First-principles data

| Compound | Symmetry | Method | R(450 nm) [%] | R(550 nm) [%] | R(633 nm) [%] | R(650 nm) [%] |
|---|---|---|---|---|---|---|
| hexagonal SrGaSi | P63/mmc | r²SCAN | 45 | 37 | 31 | 32 |
| tetragonal Ca2Pt3Ga4Ge | P-4m2 | r²SCAN | 55 | 67 | 66 | 66 |
| orthorhombic Y3Pd2Ga9 | Immm | r²SCAN | 58 | 61 | 63 | 63 |
| tetragonal V5Mn4Fe | P4/mmm | r²SCAN | 48 | 47 | 48 | 48 |
| rhombohedral Mg3Pd2In2 | R-3m | r²SCAN | 58 | 61 | 57 | 57 |
| tetragonal Y2Rh3IrGe4 | P-4m2 | r²SCAN | 44 | 47 | 52 | 53 |
| Y6Zn5Sn | Immm | r²SCAN | 52 | 52 | 54 | 53 |
| hexagonal Zr6SiBi2 | P-62m | r²SCAN | 34 | 54 | 61 | 60 |
| orthorhombic Sr5LaMg6 | Immm | r²SCAN | 54 | 55 | 58 | 56 |
| Sc2Rh6P | Fm-3m | r²SCAN | 50 | 61 | 60 | 60 |
| orthorhombic LaNi2PN | Cmcm | r²SCAN | 38 | 40 | 45 | 45 |
| monoclinic Pd4Au3 | C2/m | r²SCAN | 55 | 60 | 63 | 64 |